Computed values

gas-phase EI fragmentation pathway AlH₂(PH₃) + e⁻ → [AlH₂]⁺ + PH₃ + 2e⁻ | CCSD(T)//ωB97X-D3(BJ) (remark: not checked against measurements) | thermochemical threshold energy at 0 K: 7.66 eV
gas-phase dissociative electron attachment e⁻ + AsCl2(NHtBu) → AsCl(NHtBu) + Cl⁻ | B2GP-PLYP-D3(BJ)//ωB97X-D3(BJ) (remark: not checked against measurements) | thermochemical threshold energy at 0 K: -0.23 eV
gas-phase dissociative electron attachment e⁻ + SiEt(OMe)2 → SiEt(OMe)⁻ + OCH3 | B2GP-PLYP-D3(BJ)//ωB97X-D3(BJ) (remark: not checked against measurements) | thermochemical threshold energy at 0 K: 3.26 eV
Ge⁺ + Cl⁻ ion-pair channel in gas-phase electron–GeCl collisions | ωB97M-V//ωB97X-D3(BJ) (remark: not checked against measurements) | thermochemical threshold energy at 0 K: 8.14 eV